Calculated properties

* MnC2N2S2 (space group C2/m), spins parallel: DFT (LDA) magnetization M 0.71 Bohr magnetons per atom
* K3NiO2 (space group P42/mnm), -3% biaxial strain in the (110) plane, other dimensions held: DFT-r2SCAN magnetization M 0.17 Bohr magnetons per atom
* Cs2CuRhF6 (space group Fm-3m): WC directional harmonic mean hole mass ⟨1/mh*⟩⁻¹ 1.157 m0
* C2H6Mg (space group P21/c): r²SCAN+rVV10 E_form -0.15 eV per atom